DFT results

Crystal & Space group & System & Functional & Remark & Maximum atom-resolved spin moment [μB] \\
\hline
ZnBi2F12 & - & O_F (site 2 of 6) in a sheet, x_O = 8.33% & LDA & doubtful: differences from other cells or methods may come from unequal k-meshes, smearings or other settings & 0.538 \\
Li3UO4 & I4/mmm & (100) surface, 8.9 Å film & HSE06 & - & 1.081 \\